When Ga2AlInO6 [Pm] (2 + 2 superlattice) is calculated with GGA-PBEsol (remark: doubtful), the hole conductivity effective mass (directional harmonic mean) is 3.594 m0.

When Rb2NaAuO [P4/mmm] is calculated with GGA-PBEsol, the CBM effective mass is 0.33 m0.

When a two-dimensional crystal of BiSbTe3 (two layers, parallel, Te over a deeper Te) is calculated with PBE+D3 (remark: doubtful), the ionization potential (IP) is 4.9 eV.

We ran MACE-MPA-0 (machine-learned potential) on Cu2GaO4Sc [P-6m2, no. 187] (2 + 2 superlattice) and found that its B_0 is 131 GPa.

We ran SCAN on Fe2NiPtB4 [Pm] (1 + 1 superlattice) and found that its DOS within ~0.4 eV of E_F is 0.405 states/eV per atom, its spin polarization near the Fermi level is -9.71 % and its max. atomic spin moment m_s is 1.893 μ_B.

When NbSi8Ta2Ti [C222, no. 21] (1 + 1 superlattice) is calculated with r²SCAN, the atomic volume is 14 Å³ per atom.

We ran r2SCAN+SOC on Ge2Si2WZr [Amm2, no. 38] and found that its DOS within ~0.4 eV of E_F is 0.325 states/eV per atom.

We ran PBE+D3(BJ) on a two-dimensional crystal of InTe (two layers, turned 180°, Te over In) and found that its binding energy per unit area between the two layers is 0.299 J m-2.

We ran r2SCAN+D3(BJ) on a two-dimensional crystal of GaInSeTe (two layers, parallel, Te over In) (remark: doubtful) and found that its E_vac − E_CBM is 4.4 eV.

We ran HSE on a two-dimensional crystal of S2Sn and found that its calculated band gap is 2.4 eV.

We ran LDA on MoSSe2TeV [P3m1, no. 156] (2 + 2 superlattice) (remark: doubtful: it includes the strain energy of another functional's geometry) and found that its formation energy from the elements is -0.7 eV/atom.

We ran MACE-MPA-0 (machine-learned potential) on Fe2CoNiB4 [Pm] (2 + 2 superlattice) and found that its formation energy from the elements is -0.3 eV/atom.